First-principles data

At the HSE03 level, FrRuF$_6$ (francium ruthenium fluoride) (R$\bar{3}$m) shows an isotropic shear modulus μ (Hill approximation) of 4.87 GPa, a Hill-averaged Young's modulus of 12.77 GPa, a C$_{11}$ of 20.81 GPa, a C$_{12}$ of 8.71 GPa, a C$_{13}$ of 5.18 GPa and a C$_{33}$ of 21.23 GPa.
At the GGA-PBEsol level, CsMgBeI$_5$ (cesium magnesium beryllium iodide) (P1) shows an average volume per atom of 40.4 A^3/atom.
According to optPBE-vdW, LaZrNi2Ge2 (P-3m1) has an average volume per atom of 18.8 A^3/atom.
According to r²SCAN, the Ta-Au-Cu compound TaAu$_2$Cu (P4mm) has an average volume per atom of 16.1 A^3/atom.